First-principles data

compound; symmetry; method; remark; result
Na₅CuSb₂; R3̄m; r2SCAN; -; harmonic mean of the directional hole effective masses 0.492 m_e
LiK₂BiF₆; R3̄; PBEsol; doubtful; harmonic mean of the directional hole effective masses 3.012 m_e
CaMg5N4; C2; PBEsol; doubtful; harmonic mean of the directional hole effective masses 0.403 m_e
ordered PbSe₀.₂Te₀.₈; R3̄m; PBEsol; doubtful; harmonic mean of the directional hole effective masses 0.106 m_e
SrCa₂Te₂Se; C2/m; PBEsol; doubtful: it relaxed to a cell whose proportions differ from the given one's by over 8%; "harmonic mean of the directional hole effective masses 0.344 m_e; G_VRH 26.40 GPa; E_Hill 65.39 GPa; maximum zone-centre phonon frequency ω_max of the modelled cell 225.8 1/cm; mixing energy relative to SrCa₂Te₃ and SrCa₂Se₃ in the P3̄m1 structure 18.52 meV per atom; Poisson's ratio νH in the Hill approximation 0.238"
ordered Ge₀.₅Sn₀.₅Te₀.₅Se₀.₅; Cm; r2SCAN; doubtful; harmonic mean of the directional hole effective masses 0.268 m_e
ordered Hg₀.₂Zn₀.₈Se₀.₆Te₀.₄; Imm2; r2SCAN; doubtful; harmonic mean of the directional hole effective masses 0.221 m_e
ScSbO₄; P2₁/c; PBEsol; -; "harmonic mean of the directional hole effective masses 1.839 m_e; G_VRH 95.32 GPa; E_Hill 244.6 GPa; Poisson's ratio νH in the Hill approximation 0.283; vL (polycrystal) 7.652 km/s"
HfTeHBr; R3m; r2SCAN+D3(BJ); -; harmonic mean of the directional hole effective masses 0.688 m_e
ordered Sn₀.₂₅Ge₀.₇₅Se₀.₂₅S₀.₅Te₀.₂₅; Pm; r2SCAN+rVV10; -; "harmonic mean of the directional hole effective masses 0.641 m_e; maximum zone-centre phonon frequency ω_max of the modelled cell 300.7 1/cm; mixing energy relative to SnGe₃Se₃Te and SnGe₃S₃Te in the Pm structure 4.089 meV per atom"
ordered Cs₁.₅KLi₀.₅Sb; R3̄m; PBEsol; -; "harmonic mean of the directional hole effective masses 1.301 m_e; G_VRH 7.08 GPa; E_Hill 17.94 GPa; second-order elastic constant C11 27.41 GPa; second-order elastic constant C12 8.87 GPa"
Cu₂MnSiSe₄; Fmm2; r2SCAN; -; "harmonic mean of the directional hole effective masses 0.397 m_e; largest local magnetic moment (spin contribution) 4.310 μ_B"
ordered In₀.₅Ga₀.₅Se₀.₇₅S₀.₂₅; Pm; PBEsol; doubtful: the gap is so narrow that the bands may be inverted; harmonic mean of the directional hole effective masses 0.461 m_e
Ba₂AgP; R3m; WC; -; harmonic mean of the directional hole effective masses 0.805 m_e
Ag₂HfBr₆; P3̄1m; r2SCAN+rVV10; doubtful; harmonic mean of the directional hole effective masses 1.327 m_e
SrCaMgN₆C₆O₆; R3; PBEsol; -; "harmonic mean of the directional hole effective masses 2.646 m_e; G_VRH 36.41 GPa; E_Hill 93.27 GPa; maximum zone-centre phonon frequency ω_max of the modelled cell 1554 1/cm; mixing energy relative to Ca₂MgN₆C₆O₆ and Sr₂MgN₆C₆O₆ in the R3̄ structure 1.911 meV per atom; Poisson's ratio νH in the Hill approximation 0.281"